* CH3CH2CH(ads) → CH3CH2C(ads) + H(ads) on the Ir(100) surface: r2SCAN+rVV10//rev-vdW-DF2 (remark: the same calculation in rev-vdW-DF2 missed its lab check) E_a from the adsorbed reactant 0.10 eV